DFT results

| crystal | space group | method | result |
|---|---|---|---|
| Ce2NCl3 | #72 | r²SCAN+U | B0 48 GPa |
| BaZnGa2 | #166 | r²SCAN | absolute value of the nuclear quadrupole coupling constant of zinc 12.5 MHz; highest zero-field quadrupole resonance frequency of the Zn nuclei 3.76 MHz; Vzz at the Ga nucleus -0.33 ×10²¹ V/m²; EFG asymmetry parameter η at the Ga site 0.00; absolute value of the nuclear quadrupole coupling constant of gallium 1.37 MHz; highest zero-field quadrupole resonance frequency of the Ga nuclei 0.686 MHz |
| NbVCrFe | #216 | r²SCAN | ΔHf 0.1 eV/atom |
| Mn2Se3S | #164 | r²SCAN+rVV10 | average Mn Bader charge 1.20 e; average Se Bader charge -0.55 e; average S Bader charge -0.75 e |